compound & system & method & remark & gallium-71 quadrupolar coupling C_Q [MHz] & EFG asymmetry parameter η \\
\hline
amorphous InGaZnO4 (cooled at 3 K/ps) & Ga atom (bonded to 5 O; 2.07 Å from the defect) at an O vacancy holding two H (charge 0; as two H on metals; the missing O was bonded to 3 Ga; nearest metals Ga at 1.6 Å, Ga at 2.1 Å, Ga at 2.8 Å, Ga at 2.9 Å and Zn at 3.3 Å) & r²SCAN & such values missed their lab check; a learned potential made the glass; includes a lasting rearrangement of the glass & 21.4 & 0.89 \\